{"formula": "tetragonal VCoB₂", "sg": "I4̄m2", "case": "at 7.5 GPa", "xc": "r2SCAN", "DOS within ~0.2 eV of EF [states/eV per atom]": 0.424}
{"formula": "orthorhombic Zr₂CSi", "sg": "Pmmn", "xc": "PBE", "DOS within ~0.2 eV of EF [states/eV per atom]": 0.286}
{"formula": "rhombohedral LaTi₂BiO₆", "sg": "R32", "xc": "r2SCAN", "DOS within ~0.2 eV of EF [states/eV per atom]": 0.401}
{"formula": "orthorhombic CaZn₂Cu₃", "sg": "Cmmm", "case": "uniaxial strain ε = +1.5% along [100]", "xc": "PBE", "remark": "doubtful: the k-mesh, or the interpolation on it, may be too coarse", "DOS within ~0.2 eV of EF [states/eV per atom]": 0.448}
{"formula": "Ag4Bi", "sg": "Ccce", "xc": "PW91", "DOS within ~0.2 eV of EF [states/eV per atom]": 0.319}
{"formula": "Ti2GeO", "sg": "Cmmm", "case": "on the lattice of Ti2SnO", "xc": "PBE", "DOS within ~0.2 eV of EF [states/eV per atom]": 0.433, "average Fermi velocity [10⁵ m/s]": 3.350}
{"formula": "BaPd2P2", "sg": "P4/mmm", "xc": "vdW-DF-C09", "remark": "doubtful", "DOS within ~0.2 eV of EF [states/eV per atom]": 0.355}
{"formula": "rhombohedral TaNbC₂", "sg": "R3̄m", "xc": "PBEsol", "DOS within ~0.2 eV of EF [states/eV per atom]": 0.336, "average Fermi velocity [10⁵ m/s]": 7.664}
{"formula": "monoclinic ZrW₂MoN₄", "sg": "P2/m", "case": "(001) plane strained biaxially by -1%", "xc": "PBE", "DOS within ~0.2 eV of EF [states/eV per atom]": 0.404}
{"formula": "B2 TiRu", "sg": "Pm-3m", "xc": "PBE+rVV10L", "DOS within ~0.2 eV of EF [states/eV per atom]": 0.256, "average Fermi velocity [10⁵ m/s]": 7.135}
{"formula": "monoclinic Sb₃GaP₄", "sg": "Cm", "case": "cell parameters taken from In₃GaP₄", "xc": "PBE", "DOS within ~0.2 eV of EF [states/eV per atom]": 0.400}
{"formula": "Si5C4Ge", "sg": "Cm", "case": "+1% uniaxial strain along [100]", "xc": "PBE+D3", "DOS within ~0.2 eV of EF [states/eV per atom]": 0.108}